DFT results

ordered Cd0.75Zn0.25S0.75Se0.25 in #44 by DFT (LDA) (remark: doubtful: it includes the strain energy of another functional's geometry) → energy relative to the R3m ordering 1.535 meV per atom
ordered AlP0.5Sb0.5 in #160, ordered, space group Pm, 50% unlike pairs by DFT-PBE (remark: doubtful: it includes the strain energy of another functional's geometry) → energy relative to the R3m ordering -0.011 meV per atom
Sr2SeSO2 in #9 by DFT (LDA) (remark: doubtful: it includes the strain energy of another functional's geometry) → energy relative to the R3m ordering -25.38 meV per atom
Bi3Sb5 in Cm, Cm order with 58% unlike pairs by DFT-PBE → energy relative to the R3m ordering 4.545 meV per atom
ordered ZnS0.5Se0.5 in #216 by DFT-PBE → energy relative to the R3m ordering 0.009 meV per atom
ordered Ga0.5Al0.5As in #216 by revPBE (remark: doubtful: it includes the strain energy of another functional's geometry) → energy relative to the R3m ordering -0.037 meV per atom
K3RbSeTe4 in #46 by SCAN (remark: doubtful: it includes the strain energy of another functional's geometry) → energy relative to the R3m ordering -0.893 meV per atom
Al2NP in R3m, Pm order with 50% unlike pairs by revPBE+D3(BJ) (remark: doubtful: it includes the strain energy of another functional's geometry) → energy relative to the R3m ordering 0.026 meV per atom
ordered GaP0.5As0.5 in #216 by GFN1-xTB (tight binding) → energy relative to the R3m ordering 0.121 meV per atom
Rb2CdSeSO6 in #166, ordered, space group R-3m, 100% unlike pairs by DFT-PBEsol → energy relative to the R3m ordering 1.946 meV per atom
B2NP in #160, ordered, space group Pm, 50% unlike pairs by DFT (r2SCAN) (remark: doubtful: it includes the strain energy of another functional's geometry) → energy relative to the R3m ordering 0.008 meV per atom
ordered CdSe0.5Te0.5 in #216 by WC (remark: doubtful: it includes the strain energy of another functional's geometry) → energy relative to the R3m ordering 1.470 meV per atom
In2PAs in P-4m2 by PBE+D3 (remark: doubtful: it includes the strain energy of another functional's geometry) → energy relative to the R3m ordering -1.294 meV per atom
HfNbCN in #5 by RPBE (remark: doubtful: it includes the strain energy of another functional's geometry) → energy relative to the R3m ordering -2.064 meV per atom
ordered In0.5Al0.5P in #115 by GFN1-xTB (tight binding) → energy relative to the R3m ordering 0.503 meV per atom
PbSnSTe in #10 by MACE-MPA-0 (machine-learned potential) → energy relative to the R3m ordering 5.518 meV per atom
ordered In0.5Ga0.5N in #46 by GFN1-xTB (tight binding) → energy relative to the R3m ordering -12.99 meV per atom
Y3Sc4N7 in R-3m, R-3m order with 29% unlike pairs by DFT-PBE (remark: doubtful: it includes the strain energy of another functional's geometry) → energy relative to the R3m ordering -0.147 meV per atom
ordered GeSe0.25S0.75 in #6 by r²SCAN+rVV10 (remark: doubtful: it includes the strain energy of another functional's geometry) → energy relative to the R3m ordering -0.419 meV per atom
ordered Cd0.75Hg0.25S0.25Te0.75 in #44 by DFT (LDA) → energy relative to the R3m ordering 0.162 meV per atom
ordered Ga0.25Al0.75As0.75Sb0.25 in #46 by DFT-PBE (remark: doubtful: it includes the strain energy of another functional's geometry) → energy relative to the R3m ordering 2.908 meV per atom
Al2CO in #115 by PBE+D4 (remark: doubtful: it includes the strain energy of another functional's geometry) → energy relative to the R3m ordering -172.8 meV per atom
ordered GaP0.5Sb0.5 in #115 by DFT-PBE → energy relative to the R3m ordering -10.57 meV per atom
ordered Cd0.5Hg0.5S in #216 by HSE06+D3(BJ) (remark: doubtful: it includes the strain energy of another functional's geometry) → energy relative to the R3m ordering 0.004 meV per atom